formula & symmetry & system & functional & remark & E$_a$ for diffusion at constant c$_v$ [eV] \\
\hline
NiAl & Pm$\bar{3}$m, no. 221 & vacancy-mediated tantalum diffusion, substitutional on the Al site, paired with V_Al & RPBE on r²SCAN geometries & the same calculation in r2SCAN missed its lab check; an upper bound & 1.59 \\